Simulation summary

Crystal  Symmetry  System  Method  dNN(Cr–O) at q = +3 [angstrom]  Displacement of Cr from the lattice site in charge state +3 [angstrom]
cubic dysprosium oxide  Ia-3  Cr_Dy, on the 8a site with 6 O neighbours at a mean 2.28 Å  r2SCAN  1.72  0.29